DFT results

[ωB97M-V//r²SCAN+rVV10] Si(111), with one H on each top Si atom, etch step (*Si)Ge(OH)3 → *Si(OH) + Ge(OH)2(g) (Ge(OH)2 leaving), 1.15 nm² cell (remark: not checked against measurements): ΔE_rxn (to adsorbed products) = -0.08 eV